Calculated properties

Task: estimate the r2SCAN on HSE06 geometries result for a W–vacancy defect pair (W_Hf–v_O) in monoclinic HfO2 (charge -2, spin 1, on the O site with 3 Hf at a mean 2.08 Å, about C1 symmetry, nucleus: O with 3 Hf at 2.08 to 2.22 Å and 1 W at 2.18 Å, 2.18 Å from the atom with the most spin) (remark: the ground state is unsure).
Answer: quadrupolar coupling constant χ of oxygen-17 -1.91 MHz and local spin population from Voronoi analysis 0.073 electrons

Q: What does r2SCAN on HSE06 geometries give for a N–vacancy defect pair (N_O–v_O) in θ-Al2O3 (space group No. 12) (charge 0, spin 1/2, on the O site with 3 Al at a mean 1.83 Å and the O site with 4 Al at a mean 1.93 Å, about Cs symmetry, nucleus: O with 3 Al at 1.76 to 1.88 Å, 3.19 Å from the atom with the most spin, mean of 2 alike) (remark: this charge is never the stable one)?
A: The quadrupolar coupling constant χ of oxygen-17 is 2.63 MHz and the local spin population from Voronoi analysis is 0.029 electrons.